compound & symmetry & system & method & result & measured \\
\hline
TaNbCN & P3m1 & -1.2% [0001] uniaxial strain & RPBE & density of states within about 0.2 eV of the Fermi level 0.504 states/eV per atom; mean Fermi velocity 3.815 10⁵ m/s & - \\
L10 NiFe & P4/mmm & - & r²SCAN & density of states within about 0.2 eV of the Fermi level 0.594 states/eV per atom; mean Fermi velocity 5.312 10⁵ m/s; spin polarisation near the Fermi level -56.61 %; largest spin moment on one atom 2.911 μB & Fe0.5Ni0.5 (alloy, Fm-3m): ordered moment = 2.54 μB (single crystal, for Fe, 300 K, disordered, neutron scattering) \\
AuBiS2 & P3m1 & - & GGA-PBE & density of states within about 0.2 eV of the Fermi level 0.256 states/eV per atom; mean Fermi velocity 5.158 10⁵ m/s & - \\
InScPI & P4mm & under an applied pressure of 4.5 GPa & rev-vdW-DF2 & density of states within about 0.2 eV of the Fermi level 0.355 states/eV per atom; mean Fermi velocity 4.215 10⁵ m/s & - \\
BaAl2PbO6 & P4/mmm & under an applied pressure of 1.5 GPa & LAK & density of states within about 0.2 eV of the Fermi level 0.443 states/eV per atom & - \\
LaRu2Cd2B & P4/mmm & +4.5% (001) biaxial strain, out-of-plane dimension fixed & r²SCAN & density of states within about 0.2 eV of the Fermi level 0.574 states/eV per atom; energy relative to the unstrained cell 64.17 meV/atom; mean in-plane stress, positive in tension 11.15 GPa & - \\
Nb4IrCu3 & P4/mmm & - & r²SCAN & density of states within about 0.2 eV of the Fermi level 0.692 states/eV per atom & - \\
tantalum nitride (TaN) & P63mc & - & LDA & density of states within about 0.2 eV of the Fermi level 0.230 states/eV per atom; mean Fermi velocity 3.296 10⁵ m/s & - \\